DFT results

Calculations on ordered Si0.5Ge0.5 (space group No. 146) (at 5 GPa) with GFN1-xTB (tight binding) yield an atomic volume of 20.0 A^3/atom.

With SevenNet-0 (machine-learned potential), we obtain for Ba2N2H (space group No. 15) (biaxially strained by +1% in the (001) plane) an atomic volume of 22.2 A^3/atom.

With r²SCAN+D3(BJ), we obtain for NbTi3C2N2 (space group No. 139) an atomic volume of 10.0 A^3/atom.

Calculations on WRuNi2 (space group I4/mmm) with MACE-MPA-0 (machine-learned potential) yield an atomic volume of 12.7 A^3/atom.